Computed values

DFT (r2SCAN) run on trigonal BaAl2C2 (P-3m1, #164), neutral point defect V_{Al} finished: M_tot(with vacancy) − M_tot(pristine) = 0.00 μ_B
r2SCAN+rVV10 run on cubic Ag3NbSe4 (P-43m, #215), neutral point defect V_{Ag} finished: M_tot(with vacancy) − M_tot(pristine) = 0.00 μ_B
DFT (r2SCAN) run on K2CaAu3As3 (P63/mmc), neutral Ca vacancy finished: M_tot(with vacancy) − M_tot(pristine) = -1.83 μ_B
DFT (r2SCAN) run on triclinic Cs11La13N2Se3S20 (P1, #1), neutral point defect V_{La} finished: M_tot(with vacancy) − M_tot(pristine) = 1 μ_B